Calculated properties

a-HfO2 (6.7 OH/nm²), reaction [C4H7O2]* + Hf(NMe2)4 → NMe2* + [C4H7O2]Hf(NMe2)3* (Hf(NMe2)4 = tetrakis(dimethylamido)hafnium) at a full inhibitor layer of butanoic acid (bound by nPrCOOH + OH* → C4H7O2* + H2O; 5.0 per nm²), 1.19 nm² cell, gas at 10 Pa; transition-state theory on ωB97M-V//r2SCAN+rVV10 (remark: not checked against measurements; from a constrained structure, not a true saddle; one patch of a glass that a learned potential made; with estimated vibrations); activation energy of the reaction from the adsorbed state, from the local Arrhenius slope at 250 °C 2.98 eV; log k (base 10, k in s⁻¹) for the surface reaction from the adsorbed state at 250 °C -21.2; log10 of the reaction probability per surface collision at 250 °C -33.6
methylated amorphous SiO2 with 2.8 Si-CH3/nm² and 1.4 OH/nm² (model of SiOCH), reaction O-H* + Co(iPr-amd)2 → O-Co(iPr-amd)* + HiPr-amd (Co(iPr-amd)2 = bis(N,N'-diisopropylacetamidinato)cobalt) at a full inhibitor layer of (dimethylamino)trimethylsilane (bound by SiMe3(NMe2) + H* → SiC3H9* + C2H7N; 0.7 per nm²), 1.45 nm² cell, gas at 10 Pa; transition-state theory on optB88-vdW//r2SCAN+rVV10 (remark: not checked against measurements; from a constrained structure, not a true saddle; one patch of a glass that a learned potential made; the slab may have a lower form; with estimated vibrations); activation energy of the reaction from the adsorbed state, from the local Arrhenius slope at 250 °C 0.36 eV; log k (base 10, k in s⁻¹) for the surface reaction from the adsorbed state at 250 °C 8.0; log10 of the reaction probability per surface collision at 250 °C -2.9